lead chloroiodide, sheet; HSEsol (remark: doubtful: it includes the strain energy of another functional's geometry); alloy formation energy referenced to the corresponding PbI2 and PbCl2 sheets: 4.661 meV/atom